| Crystal | Space group | System | Theory | Remark | Result |
|---|---|---|---|---|---|
| rock salt TaC(100) surface | #225 | slab: large | BEEF-vdW, on RPBE's structures | - | adsorption energy of H by BEEF-vdW 0.11 eV |
| Er₂Co₂Sn(010) surface | #65 | - | DFT (r2SCAN) | on the Er side of (010), next to Er | barrier to splitting gaseous H2 in r2SCAN 0.021 eV |
| cubic perovskite SrSnO₃(110) surface | - | - | DFT (r2SCAN) | - | surface energy 1.40 J/m² |
| Sr₂Bi₂S₅(0001) surface | #164 | - | DFT (r2SCAN) | - | surface energy 0.03 J/m² |
| LiBaSb | #194 | temperature: 300 | DFT (r2SCAN) | - | lattice thermal conductivity in its best direction at 300 K by the Boltzmann equation in r2SCAN 3.69 W/(m K); mean lattice thermal conductivity with one isotope of each element at 300 K by the Boltzmann equation in r2SCAN 3.61 W/(m K); share of the heat-carrying phonons' scattering that is by four-phonon collisions at 300 K by the Boltzmann equation in r2SCAN 26.1 %; free path beyond which half of the heat is carried at 300 K by the Boltzmann equation in r2SCAN 24.5 nm; lattice thermal conductivity along a at 300 K by the Boltzmann equation in r2SCAN 3.69 W/(m K); lattice thermal conductivity along b at 300 K by the Boltzmann equation in r2SCAN 3.69 W/(m K) |
| Cd₂OSe | #122 | - | hybrid DFT (HSE06) | - | net magnetic moment 0.00 μB per atom |
| RbAuSnSe₃ | #12 | - | r2SCAN+rVV10 | - | volume 32.0 Å³ per atom |
| TiSn4O10 | P-1 | - | hybrid DFT (HSE06) | - | volume 11.7 Å³ per atom |